formula & space group & case & theory & remark & result \\
\hline
WPd5Cu4 & P4/mmm & (101) surface, 11.0 Å film & HISS & - & density of states within about 0.2 eV of the Fermi level 0.295 states/eV per atom \\
MnFe2Ni3 & Amm2 & (110) surface, 7.4 Å film & MEAM (force field) & - & surface energy 2.10 J/m2 \\
Y2Si3Ge3 & C2/m & - & HSE06 & - & volume 19.6 Å³/atom \\
MgHg2STe2 & Cm & neutral mercury-on-magnesium antisite (HgMg), 36 atoms/cell & BEEF-vdW & - & calculated gap between filled and empty levels 0.059 eV \\
Ta-Cu-Zn compound TaCu2Zn3 & P4/mmm & (110) surface, thickness t = 8.0 Å & HSE06 & - & calculated band gap 0.00 eV \\
Cs2RhF4Cl2 & I4/mmm & - & HSE03 & - & largest spin moment on one atom 0.695 μB \\
Sc3RuPt2 & - & (10-10) film, about 12 Å thick ({211} on the underlying cubic axes), with Pd for the outermost Pt & PBEsol & - & density of states within about 0.2 eV of the Fermi level 0.525 states/eV per atom \\
BaMo3Se3 (barium molybdenum selenide) & P63/m & (10-10) surface, thickness t = 7.7 Å & HISS & doubtful & work function 2.66 eV \\
Sc2InN3 (scandium indium nitride) & Pmmn & (010) surface, thickness t = 6.8 Å & HSE06 & - & ionization energy 4.37 eV \\
HfPtSe3Te & C2/m & - & r2SCAN+D3(BJ) & - & density of states within about 0.4 eV of the Fermi level 0.202 states/eV per atom \\
Sc-Pd-Ga compound ScPdGa & Pnma & (001) surface, thickness t = 11.2 Å & PBEsol & - & work function 4.54 eV \\
Be2Cl3I & Cm & Cu substituting for Be, 1 in 12 & rVV10 & - & calculated widest gap near the Fermi level 4.187 eV; calculated gap between filled and empty levels 0.236 eV \\
CdO & P3m1 & In substituting for Cd (site 2 of 6), 1 in 24 & vdW-DF & doubtful: it includes the strain energy of another functional's geometry & substitution energy -0.86 eV \\
La-Au-Ga-Sn compound LaAu2GaSn & P4/nmm & (100) surface, thickness t = 6.8 Å & MS1 & doubtful: it includes the strain energy of another functional's geometry & surface energy 1.04 J/m2 \\
TaWMo2Se8 & Cm & Sb substituting for Mo (site 1 of 2), 1 in 4 & LDA & - & density of states within about 0.4 eV of the Fermi level 0.436 states/eV per atom \\
CaZnGe2N4 & I-4 & - & MACE-MPA-0 (machine-learned potential) & - & bulk modulus 134 GPa \\